Computed values

When Sc2Rh4CuPtB2 (I4/mmm, no. 139) is calculated with r²SCAN, the crystallographic density Dx is 9.455 g/cc, the average distance from each atom to its closest neighbor is 2.198 Å, the cell length a is 5.818 Å, the unit cell dimension c is 8.113 Å, the average distance from Pt to its 2 nearest neighbors is 2.099 Å and the average distance from Cu to its 2 nearest neighbors is 1.958 Å.